DFT results

Within r²SCAN molecular dynamics, one impact of a neutral 5 eV F atom on bare silicon (100) with p(2×2) dimer buckling (at normal incidence, aiming point 0.1 Å from the highest Si atom, line of incidence 0.10 Å from surface Si and 1.82 Å from Si at a depth of 1.4 Å, substrate at 0 K, when the force on the projectile peaks) (remark: one trajectory, not a mean) is found to have a total force on the impinging particle of 47.0 eV/Å, a distance from the impinging particle to its closest silicon neighbor of 1.19 Å and a depth of the projectile relative to the highest host atom (positive below, negative above) of -1.19 Å.